When a (100)-oriented surface of RhLaSiN (space group P4/nmm) (film 5.9 angstroms in thickness) is calculated with r2SCAN+SOC, the surface formation energy is 1.72 J/m².
We ran r²SCAN on the (100) surface of VPd5Au2 (space group I4/mmm) (5.9 Å film) and found that its net magnetic moment μ is 0.15 μB/atom.
We ran HISS+SOC on a two-dimensional crystal of PoSbBr (space group P3m1) (2 monolayers) (remark: doubtful) and found that its ionisation energy is 6.64 eV.
We ran r²SCAN on Ni₃CoSi₈ (space group Cmmm) and found that its electronic DOS in a window of about ±0.4 eV centered on the Fermi energy is 0.175 states/eV per atom.
When a Tl atom occupying a Sn lattice site in Sn₂La₅O₁₂ (space group C2/m) (site fraction 1/4) is calculated with r²SCAN, the substitution energy is 5.28 eV.
When the (101) surface of W3MoCr2 (space group P4/mmm) (5.8 Å film) is calculated with HSE, the net magnetic moment μ is 0.66 μB/atom.
We ran GGA-PBEsol on neutral Pd on the Zn site (12-fold site) in Zn₆AuPd₂ (space group P-62m) (supercell size: 27 atoms) and found that its electronic DOS in a window of about ±0.4 eV centered on the Fermi energy is 0.319 states/eV per atom.
When a (10-11)-oriented surface of Sc₄S (space group R-3m) (film 11.7 angstroms in thickness) is calculated with r2SCAN+rVV10, the WF is 2.92 eV.
We ran AM05 on Ni₅Ge (space group Cmme) and found that its net magnetic moment μ is 0.00 μB/atom.
We ran EV93 on a (100)-oriented surface of CeKSe₄ (space group P4/nbm) (film 12.5 angstroms in thickness) and found that its electronic DOS in a window of about ±0.2 eV centered on the Fermi energy is 0.967 states/eV per atom, its degree of spin polarisation around E_F is 97.04 % and its largest on-site spin moment is 0.856 μB.
We ran r²SCAN on In₆NPAs₄ (space group C2) and found that its cell length a is 5.897 Å, its unit-cell edge length b is 17.53 Å and its lattice parameter c is 5.899 Å.
We ran r²SCAN on MgCa₃SO₃ (space group Amm2) and found that its volume is 15.0 Å3/atom.